Computed values

Task: estimate the transition-state theory on rev-vdW-DF2//r2SCAN+rVV10 result for the reaction OH* + OctPO3H2 → C8H18O3P* + H2O (with further changes of bonds; OctPO3H2 = octylphosphonic acid) on a-HfO₂ with an OH site density of 6.7 sites/nm² (A = 2.39 nm², P = 10 Pa) (remark: this method missed its lab check on sticking probabilities; a lower path may exist; no saddle was found; one patch of a glass that a learned potential made; other bonds change too; with estimated vibrations).
Answer: log10 of net reaction events per site per second at 150 °C, disregarding competing reactions 4.3, log10 of net reaction events per site per second at 250 °C, disregarding competing reactions 4.2, log10 of net reaction events per site per second at 350 °C, disregarding competing reactions 4.2 and log10 of net reaction events per site per second at 450 °C, disregarding competing reactions 4.1

Q: What does transition-state theory on r2SCAN+rVV10 give for the reaction MoCl5 → MoCl4* + Cl* at a full inhibitor layer of butanal (bound by butanal → C4H7O* + ½ H2; 4.0 per nm²) on clean W(110) (A = 1.48 nm², P = 10 Pa) (remark: not checked against measurements; from a constrained structure, not a true saddle; other bonds change too; the adsorbed precursor is ionized, so this holds only at about one per cell; the inhibitors move aside, over an unknown barrier; the product can fall back, so it assumes a further step that takes 1 s; the top may be a constrained point on the way into the layer; with estimated vibrations)?
A: The log10 of net reaction events per site per second at 550 °C, disregarding competing reactions is -4.2.

Task: estimate the transition-state theory on optB88-vdW//r2SCAN+rVV10 result for the reaction [C5H9O2]* + Mo(CO)6 → [C5H9O2]Mo(CO)5* + CO at a full inhibitor layer of pivalic acid (bound by tBuCOOH → C5H9O2* + ½ H2; 3.9 per nm²) on TiN (100), bare (A = 1.78 nm², P = 10 Pa) (remark: not checked against measurements; from a constrained structure, not a true saddle; its electronic state is in doubt; the final products' energy is unknown; the reference layer relaxed to a lower form; with estimated vibrations).
Answer: log10 of net reaction events per site per second at 150 °C, disregarding competing reactions -63.5, log10 of net reaction events per site per second at 250 °C, disregarding competing reactions -51.7 and log10 of net reaction events per site per second at 350 °C, disregarding competing reactions -43.7

Q: What does transition-state theory on optB88-vdW//r2SCAN+rVV10 give for the reaction Si(NCO)4 → Si(NCO)3* + NCO* at a full inhibitor layer of aniline (bound by aniline → C6H6N* + ½ H2; 5.4 per nm²) on clean Cu(111) (A = 1.48 nm², P = 10 Pa) (remark: not checked against measurements; a surface atom is drawn up, over an unknown barrier; from a constrained structure, not a true saddle; its electronic state is in doubt; the final products' energy is unknown; with estimated vibrations)?
A: The log10 of net reaction events per site per second at 150 °C, disregarding competing reactions is -33.3, the log10 of net reaction events per site per second at 250 °C, disregarding competing reactions is -27.3 and the log10 of net reaction events per site per second at 350 °C, disregarding competing reactions is -23.3.

Q: What does transition-state theory on HSE06-D3(BJ)//r2SCAN+rVV10 give for the reaction Mo(MeCp)(CO)2(NO) → Mo(MeCp)(CO)(NO)* + CO (Mo(MeCp)(CO)2(NO) = dicarbonyl(methylcyclopentadienyl)(nitrosyl)molybdenum) at a full inhibitor layer of bis(dimethylamino)dimethylsilane (bound by SiMe2(NMe2)2 + H* → SiC4H12N* + C2H7N; 2.1 per nm²) on a-SiO₂ with an OH site density of 4.1 sites/nm² (A = 1.45 nm², P = 10 Pa) (remark: not checked against measurements; an unconfirmed saddle; one patch of a glass that a learned potential made; the separated products may be too high; the slab has a lower form; with estimated vibrations)?
A: The log10 of net reaction events per site per second at 150 °C, disregarding competing reactions is -21.0, the log10 of net reaction events per site per second at 250 °C, disregarding competing reactions is -17.4 and the log10 of net reaction events per site per second at 350 °C, disregarding competing reactions is -14.9.

Q: What does transition-state theory on r2SCAN+rVV10 give for the reaction Hf(MeCp)2Me2 → Hf(MeCp)Me2* + MeCp* (Hf(MeCp)2Me2 = dimethylbis(methylcyclopentadienyl)hafnium) at a full inhibitor layer of butanethiol (bound by BuSH → C4H9S* + ½ H2; 5.7 per nm²) on bare Ru(0001) (1.57 nm² cell, gas at 10 Pa) (remark: not checked against measurements; a surface atom is drawn up, over an unknown barrier; from a constrained structure, not a true saddle; the final products' energy is unknown; the top may be a constrained point on the way into the layer; with estimated vibrations)?
A: The log10 of net reaction events per site per second at 150 °C, disregarding competing reactions is -83.8, the log10 of net reaction events per site per second at 250 °C, disregarding competing reactions is -68.4 and the log10 of net reaction events per site per second at 350 °C, disregarding competing reactions is -58.0.